Q: What does DFT-PBEsol give for C on B's site in cubic BAs (space group F-43m) (neutral, 1 unpaired electron) (remark: rough, as its electronic state depends on the k-points; sensitive to a small gap between the defect's levels)?
A: The spring constant along the C–As axis for each of the 4 nearest As atoms is 5.2 eV/Å².